Simulation summary

## diamond cubic silicon (space group Fd-3m, #227), (S_Si + N_i) complex, charge 0, Cs symmetry, local vibrational mode: the highest of 3
r2SCAN meta-GGA results
remark: a nearby empty level may soften the modes too much; may depend on the cell's size and k-points
harmonic vibrational wavenumber: 1042 cm⁻¹
harmonic LVM frequency (defect nitrogen as ¹⁵N instead of ¹⁴N): 1013 cm⁻¹

## subsurface interstitial C under the TiN(100) surface, 1.4 C atoms/nm², most stable site 2.15 to 4.3 Å deep
rev-vdW-DF2 results
remark: this method missed its lab check on pure metals; a host atom moved far off its site
energy change on absorbing C from CH4(g) and releasing 2 H2(g) (negative if energetically favourable): 5.96 eV